Calculations on Sn4TeSeS6 in R3m with B1WC yield an energy of mixing from Sn2SeS3 and Sn2TeS3 in the R-3m structure of 3.685 meV/atom.